First-principles data

- monoclinic FeCoPt in C2/m, (100)-plane biaxial strain: +3%, cell clamped out of plane: LDA average DOS within approximately ±0.2 eV of the Fermi level 1.022 states/eV per atom, spin polarization around the Fermi energy -60.71 %, largest on-site spin moment 2.771 μB, elastic strain energy 34.47 meV atom⁻¹, half-trace of the in-plane stress tensor (compression negative) 14.47 GPa
- tetragonal Zr2NbN3 in I4/mmm, [001] axis strained uniaxially by +1.5%: r2SCAN average DOS within approximately ±0.2 eV of the Fermi level 0.388 states/eV per atom
- monoclinic PtAu2NiSi4 in Pm: LDA average DOS within approximately ±0.2 eV of the Fermi level 0.288 states/eV per atom
- HfZrN2 in P4/mmm: PBE average DOS within approximately ±0.2 eV of the Fermi level 0.308 states/eV per atom, mean Fermi velocity ⟨v_F⟩ 10.09 10⁵ m/s
- Ru9Rh in P-6m2, -3% biaxial strain in the (0001) plane, other dimensions held: r2SCAN average DOS within approximately ±0.2 eV of the Fermi level 0.749 states/eV per atom, elastic strain energy 67.83 meV atom⁻¹, half-trace of the in-plane stress tensor (compression negative) -28.88 GPa
- monoclinic VW2Ge3Si3 in Cm, -1.5% (001) biaxial strain: PBE average DOS within approximately ±0.2 eV of the Fermi level 0.320 states/eV per atom
- hexagonal TaMoS4 in P-6m2, +1% (0001) biaxial strain: optB88-vdW average DOS within approximately ±0.2 eV of the Fermi level 0.402 states/eV per atom
- rhombohedral ZrSi4C3Ge2 in R3m, at 8 GPa: LAK average DOS within approximately ±0.2 eV of the Fermi level 0.199 states/eV per atom
- tetragonal RbGaCuN2 in P-4m2: r²SCAN+SOC average DOS within approximately ±0.2 eV of the Fermi level 0.769 states/eV per atom
- trigonal PdNiSi in P3m1: AM05+SOC average DOS within approximately ±0.2 eV of the Fermi level 0.494 states/eV per atom
- rhombohedral CuZnO2 in R3m: LDA average DOS within approximately ±0.2 eV of the Fermi level 0.676 states/eV per atom
- tetragonal Ti2CoCu in P4/mmm, +4.5% shear deformation between [100] and [001]: PBEsol average DOS within approximately ±0.2 eV of the Fermi level 1.270 states/eV per atom, spin polarization around the Fermi energy -0.83 %, elastic strain energy 3.666 meV atom⁻¹, shear component of the stress tensor 2.005 GPa
- LaZn2Pt3 in Cmmm, +1.6% uniaxial strain along [010], other dimensions held: PBEsol (remark: doubtful: the k-mesh, or the interpolation on it, may be too coarse) average DOS within approximately ±0.2 eV of the Fermi level 0.524 states/eV per atom
- tetragonal TaGe in I-4m2: WC average DOS within approximately ±0.2 eV of the Fermi level 0.563 states/eV per atom, mean Fermi velocity ⟨v_F⟩ 5.896 10⁵ m/s
- ε-ditungsten carbide, -2.25% (0001) biaxial strain: optB86b-vdW average DOS within approximately ±0.2 eV of the Fermi level 0.616 states/eV per atom, elastic strain energy 19.52 meV atom⁻¹, half-trace of the in-plane stress tensor (compression negative) -10.28 GPa
- Zr2CSn MAX phase in P63/mmc, +0.8% uniaxial strain along [11-20]: PBE average DOS within approximately ±0.2 eV of the Fermi level 0.408 states/eV per atom, elastic strain energy 0.594 meV atom⁻¹, applied uniaxial stress (σ > 0 for tension) 1.448 GPa
- rocksalt cadmium telluride: PBE average DOS within approximately ±0.2 eV of the Fermi level 0.444 states/eV per atom, mean Fermi velocity ⟨v_F⟩ 5.293 10⁵ m/s
- trigonal Pt4CoAl3 in P3m1: r2SCAN average DOS within approximately ±0.2 eV of the Fermi level 0.403 states/eV per atom, spin polarization around the Fermi energy -5.37 %, largest on-site spin moment 1.611 μB
- antiperovskite Sc3InC in Pm-3m: WC (remark: doubtful) average DOS within approximately ±0.2 eV of the Fermi level 0.153 states/eV per atom
- rhombohedral Nb2CSi in R-3m: r2SCAN average DOS within approximately ±0.2 eV of the Fermi level 0.603 states/eV per atom, mean Fermi velocity ⟨v_F⟩ 4.640 10⁵ m/s
- Ir2GeSi in P21, -1.5% biaxial strain in the (001) plane: PBE+rVV10L (remark: doubtful) average DOS within approximately ±0.2 eV of the Fermi level 0.116 states/eV per atom
- MoRu in P4/mmm, on the lattice of NbRu: revPBE average DOS within approximately ±0.2 eV of the Fermi level 1.638 states/eV per atom, mean Fermi velocity ⟨v_F⟩ 3.899 10⁵ m/s
- tetragonal PbZnSSe in P4/mmm, at 6 GPa: PBE average DOS within approximately ±0.2 eV of the Fermi level 0.210 states/eV per atom, mean Fermi velocity ⟨v_F⟩ 7.621 10⁵ m/s
- rhombohedral CoNiSi4 in R-3m, [0001] axis strained uniaxially by -1.5%: rev-vdW-DF2 average DOS within approximately ±0.2 eV of the Fermi level 0.189 states/eV per atom, elastic strain energy 2.454 meV atom⁻¹, applied uniaxial stress (σ > 0 for tension) -4.089 GPa
- cubic RhAl3 in Pm-3m, uniaxial [111] strain of +2%, laterally clamped: PBEsol average DOS within approximately ±0.2 eV of the Fermi level 0.323 states/eV per atom, mean Fermi velocity ⟨v_F⟩ 6.171 10⁵ m/s, elastic strain energy 3.407 meV atom⁻¹, applied uniaxial stress (σ > 0 for tension) 3.746 GPa
- trigonal ordered Hf0.5Ti0.5NbCN in P3m1: PBE average DOS within approximately ±0.2 eV of the Fermi level 0.235 states/eV per atom
- orthorhombic Ni3Ag3Al2 in Pmm2, -2% (001) biaxial strain: PBEsol average DOS within approximately ±0.2 eV of the Fermi level 0.528 states/eV per atom
- B2 TaRu in Pm-3m: PW91 average DOS within approximately ±0.2 eV of the Fermi level 1.440 states/eV per atom, mean Fermi velocity ⟨v_F⟩ 3.305 10⁵ m/s
- monoclinic Zr2WTiSi4 in Pm, uniaxial [100] strain of -2.4%, laterally clamped: vdW-DF-C09 average DOS within approximately ±0.2 eV of the Fermi level 0.542 states/eV per atom
- cubic LiMg2Tl in Fm-3m: LAK average DOS within approximately ±0.2 eV of the Fermi level 0.252 states/eV per atom, mean Fermi velocity ⟨v_F⟩ 7.526 10⁵ m/s
- orthorhombic HfTiN in Pmn2_1, [010] axis strained uniaxially by -1.6%: PBE average DOS within approximately ±0.2 eV of the Fermi level 0.481 states/eV per atom
- hexagonal FeVN2Cl2 in P-6m2: rev-vdW-DF2 average DOS within approximately ±0.2 eV of the Fermi level 0.444 states/eV per atom, spin polarization around the Fermi energy 17.61 %, largest on-site spin moment 3.401 μB